Calculated properties

Crystal; Symmetry; Method; Result
LaRhS3; Pnma, orthorhombic; r²SCAN; polaron mass for holes 1.4 m0
Sr2CoO4; Pmmn, orthorhombic; HSE06; calculated band-gap energy 0.00 eV
Ti4VRu3; Pmmm, orthorhombic; r2SCAN + spin-orbit coupling; "magneto-crystalline anisotropy energy density K_MCA 0.077 MJ/m³; E_MAE 0.057 meV per magnetic atom"
Sr2MgIr; R3m, rhombohedral; r2SCAN+rVV10; "magnitude of e²qQ/h at the Ir site 130 MHz; highest ν_NQR(Ir) 65.2 MHz"
ordered AgIn0.5Ga0.5TeSe; C2, monoclinic; GW (G0W0@r2SCAN); "calculated lowest direct bandgap 1.31 eV; calculated E_g^SOC 1.18 eV; calculated minimum direct band gap with spin-orbit coupling 1.18 eV"
Ba5Si2Bi; I4/mcm, tetragonal; r²SCAN; "NN Si–Si separation 2.55 Å; NN Ba–Si separation 3.39 Å; NN Ba–Bi separation 3.73 Å"
CuHg2GaTe4; I-42m, tetragonal; HSE06 + spin-orbit coupling; "undoped electrical conductivity over relaxation time at 300 K 0.00053 ×10¹⁸ per Ω m s; undoped electrical conductivity over relaxation time at 600 K 0.057 ×10¹⁸ per Ω m s; undoped electrical conductivity over relaxation time at 900 K 0.33 ×10¹⁸ per Ω m s"
Y2Fe3CoSi4; P-4m2, tetragonal; r2SCAN + spin-orbit coupling; "magneto-crystalline anisotropy energy density K_MCA -0.38 MJ/m³; E_MAE -0.12 meV per magnetic atom"